| Crystal | Symmetry | System | Functional | Remark | Mean Fermi velocity [10⁵ m/s] |
|---|---|---|---|---|---|
| In₂SnPb | No. 119 | -1% [010] uniaxial strain | DFT-LDA | doubtful | 10.09 |
| FeSi | Pm-3m | - | TM | - | 1.577 |